Q: What does r²SCAN+D3(BJ) give for the (010) surface of Ga3AlBAs5 (space group Cm) (7.7 Å film)?
A: The valence band maximum below the vacuum level is 5.25 eV.

Task: estimate the SevenNet-0 (machine-learned potential) result for the point defect Al_{i}^0 in Al3MgSr (space group I-4m2) (45-atom cell, μ_i = μ_i(pure element)).
Answer: energy of formation 1.10 eV